Computed values

[r2SCAN+rVV10 with HSE06 band edges] rock-salt barium monotelluride [No. 225], Na dopant on a Ba site (remark: further charges may be stable): (0/−1) thermodynamic transition level above the valence band edge = 0.29 eV, (0/−1) thermodynamic transition level below the conduction band edge = 2.01 eV
[r2SCAN with HSE06 band edges] zirconium oxide [No. 137], La dopant on a Zr site: (0/−1) thermodynamic transition level above the valence band edge = 0.93 eV